formula  symmetry  system  method  remark  result  measured
clinopyroxene magnesium metagermanate  C2/c  uniaxial strain ε = +4.5% along [001]  revPBE  -  hole mass (harmonic mean over directions) 2.286 m_e  -
orthorhombic Ag1 Cu1 Pd1 Sn1  Pmm2  at the lattice parameters of AgCuNiSn  PBEsol  -  mean distance to the nearest neighbour 2.658 Å; mean distance from the Pd site to its 12 nearest neighbours 2.763 Å  -
orthorhombic Ag1 Mn3 Zn4  Cmmm  -  WC  -  volume 13 Å³/atom  -
orthorhombic SiSe2  Ibam  -0.5% biaxial strain in the (100) plane  HSE06@PBE  -  calculated band gap 2.6 eV  unstrained SiSe2 (phase not stated): band gap = 2.4 eV
Br1 Cl1 Co1  -  two-dimensional structure, biaxial strain ε∥ = +1%  MACE-MPA-0 (machine-learned potential)  without LO-TO splitting  top optical phonon 197 cm-1  -
diamond (carbon)  -  under biaxial strain of +1% in the (111) plane, other dimensions fixed  PBEsol  without LO-TO splitting  top optical phonon 1298 cm-1  unstrained C (diamond, Fd-3m): highest zone-centre phonon = 1331 cm⁻¹ (Raman)
cubic FePd (iron palladium)  Pm-3m  -  SCAN  not the ground state; doubtful: it includes the strain energy of another functional's geometry  energy relative to the CuPt type structure -7.67 meV/atom  -
Hg2ZnTe3  I-4m2  -  PBE0  -  calculated band gap 0.9 eV  -
ZrNi7Si8  Cmmm  -  PBEsol  -  energy of formation -0.4 eV/atom  -
monoclinic Cu4 Ni1  C2/m  ε_biax = -1.5% in the (001) plane  PBE  -  longest distance from Ni to its first shell of neighbours 2.546 Å; strain normal to the (001) plane 1.742 %  -
Ga2ScN3  P63mc  +0.8% uniaxial strain along [11-20]  CHGNet 0.3.0+D3(BJ) (machine-learned potential)  -  volume 12 Å³/atom  -
trigonal C1 N2 V1 Zr2  P-3m1  -  PET-OMat-S (machine-learned potential)  -  shear modulus (Hill average) 142.6 GPa; Young's modulus (Hill average) 353.4 GPa; elastic constant C11 390.8 GPa; elastic constant C12 138.1 GPa; elastic constant C13 138.2 GPa; elastic constant C33 419.5 GPa  -